| formula | symmetry | system | method | average isotopically pure lattice thermal conductivity at 300 K (BTE, machine-learning potential) [W/m-K] | relative weight of the Wigner coherence term in κ_lat at 300 K (BTE with an ML interatomic potential) [%] | four-phonon scattering fraction for heat-carrying phonons at 300 K (BTE, MLIP) [%] | Λ50 at 300 K (phonon BTE, MLIP) [nm] |
|---|---|---|---|---|---|---|---|
| ZrSnO3 | R-3 | temperature: 300 | Boltzmann equation in PET-MAD, on a structure that the potential relaxed and DFT didn't | 6.83 | 2.27 | 3.8 | 53.5 |